DFT results

Within r2SCAN+rVV10, one CO2 molecule on free-standing monolayer h-BN with a ten-atom hole (two fused rings) whose 8 rim atoms each carry one H (the relaxed defect's two sides differ, and one is called the upper, in its physisorption well on the upper side) is found to have a theoretical band gap at Γ for a periodic sheet of 94 atoms of 4.86 eV.